## Cd3ZnTe4 (Cm)
LDA results
mean distance from the Te site to its 4 nearest neighbours: 2.739 Å